* NbIr2BiS8, sheet: r²SCAN (remark: doubtful) electron affinity 5.67 eV
* SnO (Pmn2_1, orthorhombic), sheet, 4L: PBE+D3(BJ) electron affinity 3.34 eV [lab value: SnO (P4/nmm): electron affinity = 3.8 eV (printed film about 4 nm thick, UPS)]
* wurtzite GaSb (P6_3mc, hexagonal), (10-10) slab, 11.2 Å thin film: LAK electron affinity 3.89 eV [lab value: GaSb (F-43m): electron affinity = 4.1 eV]
* MoWSe4 (Pmmn, orthorhombic), sheet, 3L: PBE0@PBE electron affinity 3.31 eV